Computed values

Compound & Case & Method & Remark & Result \\
\hline
Si(110), with one H on each top Si atom & etch step (*Si)(*SiH)SiF2 + HF(g) + NH3(g) → (*SiH)SiF3 + *SiH + NH3(g) (HF breaking the Si-Si back bond, with NH3 as the proton's relay; once the site has reacted with 1 HF), 1.25 nm² cell & r2SCAN+rVV10 & - & change in the cell's outward dipole (after the step, with any gaseous product gone, from the surface before the step) -0.17 e Å \\
pristine (10$\bar{1}$0) facet of hexagonal wurtzite ZnO & etch step *Zn + *OH + HCl(g) → *Zn-Cl + H2O(g) (HCl turning OH into H2O; once the site has reacted with 1 HCl), 1.34 nm² surface cell & r2SCAN+rVV10 & - & change in the cell's outward dipole (after the step, with any gaseous product gone, from the surface before the step) -0.13 e Å \\
(101)-oriented α-cristobalite SiO$_{2}$ with 4.9 single surface silanol groups per square nanometer & etch step (*O)GeF3 + H2O(g) → *OH + GeF3(OH)(g) (H2O breaking the last Ge-O back bond; once the site has reacted with 2 HF; Ge in place of the reacting Si atom; the site also has a dative bond to *OH), 1.63 nm² surface cell & r2SCAN+rVV10 & - & change in the cell's outward dipole (after the step, with any gaseous product gone, from the surface before the step) -0.06 e Å \\
a-Si$_{3}$N$_{4}$ (NH$_{2}$ areal density = 4.3 nm⁻², NH areal density = 4.3 nm⁻²) & etch step (*N)2(*NH)Si(NH2) + HF(g) + HF(g) → (*N)2SiF(NH2)···*NH2 + HF(g) (HF adding across the Si-N back bond (to *NH), with a second HF as the proton's relay), at the Si that starts bonded to N at 1.71, N at 1.71, N at 1.81 and N at 1.85 Å, 1.16 nm² cell & r2SCAN+rVV10 & one patch of a glass that a learned potential made; one site of one small amorphous model; the saddle covers only a later part of the step; the surface is metastable, as it has a lower form & change in the cell's outward dipole (at the transition state, from the surface before the step) -0.48 e Å; Hirshfeld charge of the reacting Si atom (at the transition state) 0.53 e; Hirshfeld charge of the reacting N atom (at the transition state) -0.18 e \\